First-principles data

OFR2 gives monoclinic Al5Co2IrNi2 (C2/m, No. 12) a mean density of states in a window of roughly ±0.4 eV centred on EF of 0.485 states/eV per atom.
HSE06 gives a Mn-on-Cu substitution (Mn_Cu) (site 4 of 5) in triclinic Cu5Pt6 (P1, No. 1) (1/15 substitution) (remark: doubtful: it includes the strain energy of another functional's geometry) a substitutional energy of -1.27 eV.
SCAN+rVV10 gives a (11-20) slab of trigonal Al2ScSi2 (P-3m1, No. 164) (thickness t = 10.3 Å) (remark: doubtful: it includes the strain energy of another functional's geometry) a surface energy per unit area of 1.30 J/m2.
HSE06 predicts that the (110) surface of Zr5Zn (P4/mmm) (4.5 Å film) has an E_vac − EF of 4.01 eV.